Task: estimate the r²SCAN+rVV10//rev-vdW-DF2 result for CH₃CH₂OH(ad) → CH₃CHOH(ad) + H(ad) on Mo(110) with toluene precoverage 1.1 nm⁻² (surface cell area 1.75 nm²) (remark: the same calculation in rev-vdW-DF2 missed its lab check on clean surfaces' barriers).
Answer: reaction barrier measured from the adsorbed reactant 0.70 eV and reverse activation energy relative to the separately adsorbed products 1.30 eV

Task: estimate the r²SCAN+rVV10//rev-vdW-DF2 result for the CuI* → Cu* + I* step on aluminum-terminated θ-CuAl₂(001) carrying an extra 15.7 adsorbed Al per nm² (surface cell area 1.46 nm²) (remark: the same calculation in rev-vdW-DF2 missed its lab check on clean surfaces' barriers; the surface itself rearranges; it may split as it lands).
Answer: reaction barrier measured from the adsorbed reactant 0.04 eV

Task: estimate the optB88-vdW//rev-vdW-DF2 result for CoH(PF₃)₄(ads) → CoH(PF₃)₃(ads) + PF₃(ads) on CoSi₂(111) (Si termination, I precoverage 4.7 nm⁻²) (surface cell area 1.49 nm²) (remark: the same calculation in rev-vdW-DF2 missed its lab check on clean surfaces' barriers; only an estimate, as no saddle converged).
Answer: reaction barrier measured from the adsorbed reactant 1.84 eV, energy of the activated complex relative to the reactant in the gas phase 1.15 eV and change in transition-state energy from the clean surface, with both energies relative to the gas 0.35 eV

Task: estimate the RPBE//rev-vdW-DF2 result for the reaction SiH2I2* → SiHI2* + H* on Si-terminated NbSi2(10-12) precovered with 9.1 Cl per nm² (1.53 nm² cell) (remark: the surface itself rearranges; the layer rearranges into a lower form than its reference; it may split as it lands; the layer has a lower arrangement that the search missed; counts from the reactant's rearranged layer; the top may be too high, as its layer is in a higher form than the reactant's; the search may have missed a lower arrangement of the layer; may include a further rebuilding of the surface; the reactant is unbound in this method, so this means little).
Answer: reaction barrier measured from the adsorbed reactant 2.56 eV

Task: estimate the rev-vdW-DF2 result for CHCHCHCHCH* formation from adsorbed cyclopentadienyl on Ir(100) (remark: this method missed its lab check).
Answer: reaction barrier measured from the adsorbed reactant 0.94 eV

Task: estimate the RPBE//rev-vdW-DF2 result for Al(CH₃)₃Cl* → Al(CH₃)₂Cl* + CH₃* on Ru(0001) (remark: a bond is so stretched that an adsorbate may be little more than its pieces).
Answer: reaction barrier measured from the adsorbed reactant 0.17 eV

Task: estimate the rev-vdW-DF2 result for RhCl(PF₃)₂(a) → RhCl(PF₃)(a) + PF₃(a) on Rh(211) precovered with 7.9 × 10¹⁴ NH/cm² (surface cell area 1.78 nm²) (remark: this method missed its lab check on clean surfaces' barriers; an adsorbed state may be short-lived; it may split as it lands; the saddle has no imaginary mode on a rigid slab; the top lies below the separated reactants or products).
Answer: reaction barrier measured from the adsorbed reactant -0.01 eV

Q: What does rev-vdW-DF2 give for loss of one H atom from adsorbed CH₃NH to the surface, forming CH₂NH* and H*, on Al-terminated Ni₂Al₃(101̄1) (remark: this method missed its lab check; the barrier may be too low, as DFT didn't follow the whole path)?
A: The reaction barrier measured from the adsorbed reactant is 1.34 eV.

Q: What does RPBE//rev-vdW-DF2 give for the reaction CH2C(CH)CH2* → CH2CCH* + CH2* on Hf/N-terminated HfN(100)?
A: The reaction barrier measured from the adsorbed reactant is 1.72 eV.

Task: estimate the rev-vdW-DF2 result for the reaction Al(dmap)Cl* → AlCl* + dmap* on Al-terminated NiAl(100) (dmap: 1-dimethylamino-2-propoxide) (remark: this method missed its lab check; DFT didn't follow the whole path).
Answer: reaction barrier measured from the adsorbed reactant 0.74 eV

Q: What does r²SCAN+rVV10//rev-vdW-DF2 give for the reaction Ru(dmbd)(CO)* → Ru(dmbd)* + CO* on Al/Ru-terminated RuAl(110) (dmbd: 2,3-dimethylbutadiene) (remark: the same calculation in rev-vdW-DF2 missed its lab check; the slab's lower magnetic state isn't used)?
A: The reaction barrier measured from the adsorbed reactant is 0.42 eV.

Task: estimate the optB88-vdW//rev-vdW-DF2 result for *CH₂CH(CH₂)O → *CH₂CHCH₂ + *O over Pt(111) (remark: the same calculation in rev-vdW-DF2 missed its lab check).
Answer: reaction barrier measured from the adsorbed reactant 1.13 eV